With PBEsol on r²SCAN+rVV10 geometries, we obtain for a freestanding (10-10)-oriented film of wurtzite ZnO (P63mc, 6 cation layers thick) (unpassivated slab, 2×1 in-plane supercell, 1 Ca in place of Zn per 34 Å², dopants in the second cation plane) (remark: the same calculation in r2SCAN+rVV10 missed its lab check) an energy change on moving Ca from the film's middle to the site, negative if favorable of 0.009 eV per Ca.